melt-quenched amorphous InGaZnO4 (quench rate 270 K/ps), Ga atom (bonded to 4 O at 1.84 to 1.89 Å), melt-quench model no. 8, without defects
functional: r²SCAN
remark: such values missed their lab check; a learned potential made the glass
quadrupole interaction constant C_Q of the ⁷¹Ga nucleus: 17.6 MHz
electric field gradient asymmetry parameter: 0.15